| Crystal | Space group | Method | Result | observed |
|---|---|---|---|---|
| Cr₄B₃N | Cmcm, no. 63 | r²SCAN | crystal density 6.28 g/cm3; energy above the convex hull of competing phases 51 meV atom⁻¹; atomisation energy per atom 5.17 eV/atom; density of states at the Fermi energy 0.48 per eV per atom | - |
| L12 Ti₃Al | - | r²SCAN | crystal density 4.27 g/cm3; density of states at the Fermi energy 0.95 per eV per atom | Ti3Al (P63/mmc): density 4.2 g/cm³ |
| K3Al12O4N10 | I-4m2 | r²SCAN+rVV10 | crystal density 3.06 g/cm3; energy above the convex hull of competing phases 96 meV atom⁻¹; atomisation energy per atom 5.54 eV/atom; density of states at the Fermi energy 0.03 per eV per atom | - |
| BiSiSe3 | R-3 | r²SCAN+rVV10 | crystal density 5.75 g/cm3; atomisation energy per atom 3.57 eV/atom | - |
| MnNi3 | P63/mmc | r²SCAN | crystal density 8.54 g/cm3; energy above the convex hull of competing phases 32 meV atom⁻¹; atomisation energy per atom 4.47 eV/atom; density of states at the Fermi energy 0.65 per eV per atom | - |
| Li₂MgCl₄ | P4₁22, no. 91 | r²SCAN+rVV10 | crystal density 2.16 g/cm3; energy above the convex hull of competing phases -2 meV atom⁻¹; atomisation energy per atom 3.64 eV/atom | - |
| danburite (CaSi₂B₂O₈) | - | r²SCAN | crystal density 2.99 g/cm3; atomisation energy per atom 6.57 eV/atom | density 3 g/cm³ (danburite, single crystal) |
| Ca3CdZnAs2S2 | P2/m | r²SCAN+rVV10 | crystal density 4.18 g/cm3; energy above the convex hull of competing phases 30 meV atom⁻¹; atomisation energy per atom 3.94 eV/atom | - |